{"formula": "K2ReF4Cl2", "sg": "P4/mmm", "case": "under 6 GPa pressure", "xc": "GGA-PBE", "magnetization M [Bohr magnetons per atom]": 0.28}